First-principles data

platinum indium silicide Pt5InSi in P4/mmm, (111) slab; r²SCAN; surface energy: 1.7 J/m²
CaSnF6 in Fm-3m; r2SCAN, of the electrons alone, at long wavelengths; refractive index: 1.355; birefringence: 0.000
scheelite-type barium molybdate(VI) in I4_1/a; r2SCAN, averaged at 300 K; mean hole mass: 4.48 mₑ
Ca2SbCl in R-3m; r2SCAN+rVV10; formation energy: -1.7 eV per atom